crystal, space group, method, lowest optical phonon frequency at Γ (imaginary shown as negative) [cm⁻¹]
BaSn2O3, P4/nmm, LDA, 18.62
CuSe, P63mc, GGA-PBEsol, 58.49